Calculated properties

Calculations on thermal (non-plasma) ALD of MoSi2 on the Mo/Si-terminated tetragonal MoSi2(110) surface, Mo(C6H6)2 first, then Si2H6 (doses: 10 Pa for 2 s then 100 Pa for 10 s, with 5 s purges) with a mean-field microkinetic model on optB88-vdW//rev-vdW-DF2 (worse than guessing on published processes) (remark: this model missed its lab check; the model has no sink for the precursor's carbon, so any that stays limits growth; no growth of MoSi2, with solid C favoured; that may be false, as this functional puts deposition too far uphill) yield a net per-cycle Mo growth at 400 °C of 0.00 atoms/nm² and a net per-cycle Si growth at 400 °C of 0.00 atoms/nm².

With a mean-field microkinetic model on RPBE//rev-vdW-DF2 (worse than guessing on published processes), we obtain for thermal ALD of Mo2N on Mo/N-terminated β-Mo2N(001) from Mo((CH3)3CN)2(N(CH3)2)2, then (CH3)2NNH2 (doses: 10 Pa for 2 s then 100 Pa for 10 s, with 5 s purges) (remark: this model missed its lab check; the model lacks some of a nitride's states, so a lack of growth may be false; the model has no sink for the precursor's carbon, so any that stays limits growth; saturation is unsure, as dense layers rebuild the surface; no growth of Mo2N, with solid Mo2C favoured; that may be false, as this functional puts deposition too far uphill; not yet steady) a net per-cycle Mo growth at 300 °C of 0.00 atoms/nm² and a net per-cycle N growth at 300 °C of 0.0081 atoms/nm².

Calculations on the three-pulse thermal ALD process for Mo5Si3 with MoF6 first, SiH4 second and H2 third on Si-terminated Mo5Si3(110) (doses: 10 Pa for 2 s then 100 Pa for 10 s then 100 Pa for 10 s, with 5 s purges) with a mean-field microkinetic model on r2SCAN+rVV10//rev-vdW-DF2 (worse than guessing on published processes) (remark: this model missed its lab check; some by-products' volatility is assumed; saturation is unsure, as dense layers rebuild the surface; self-limited growth, off the film's composition; the amount may depend on the film's assumed reach) yield a net per-cycle Mo growth at 300 °C of 0.15 atoms/nm², a net per-cycle Si growth at 300 °C of 0.30 atoms/nm², a net per-cycle Mo growth at 400 °C of 1.2 atoms/nm² and a net per-cycle Si growth at 400 °C of 2.5 atoms/nm².

Calculations on thermal ALD of Mo on Mo(110) using Mo(CO)6 and (CH3)3CNH2 (doses: 10 Pa for 2 s then 100 Pa for 10 s, with 5 s purges) with a mean-field microkinetic model on r2SCAN+rVV10//rev-vdW-DF2 (worse than guessing on published processes) (remark: this model missed its lab check; the model has no sink for the precursor's carbon, so any that stays limits growth; saturation is unsure, as dense layers rebuild the surface; unlimited, CVD-like growth from an endless supply of gas, with solid C favoured) yield a net per-cycle Mo growth at 200 °C of 4.3 atoms/nm² and a net per-cycle Mo growth at 400 °C of 810 atoms/nm².